Calculated properties

gas-phase reaction Zr(OMe)4 + NH3 → Zr(NH2)(OMe)3 + MeOH / r²SCAN-D4//PBE0-D3(BJ) (remark: not checked against measurements; the saddle lies below the separated products; the barrier from the reactants' complex may be much higher) / Δ‡H (one step, 298 K, from separated reactants): 30.3 kJ/mol
gas-phase silyl group transfer between SiH3N(CH3)2 and SiHCl3 producing CH3N(CH3)SiH2SiCl3 and H2 / ωB97M-V//ωB97X-D3(BJ) (remark: not checked against measurements) / ΔH‡ (298 K, singlet path, vs. separated reactants): 216.2 kJ/mol
gas-phase reaction Nb(CH3)3Cl2 → Nb(CH2)(CH3)Cl2 + CH4 / PBE0-D3(BJ) (remark: the same calculation in ωB97M-V missed its lab check on main-group barriers) / Eyring activation enthalpy at 298 K (single step): 140.4 kJ/mol / activation entropy at 298 K and 1 bar (one step): -2 J/(mol K)
gas-phase abstraction Ir(acac)(cod) + H → Ir(CH3C(O)CHC(CH2)O)(cod) + H2, acac: acetylacetonate, cod: 1,5-cyclooctadiene / r²SCAN-D4//ωB97X-D3(BJ) (remark: the same calculation in ωB97M-V missed its lab check on activation energies) / enthalpy of the doublet transition state relative to the separated reactants at 298 K: -3.6 kJ/mol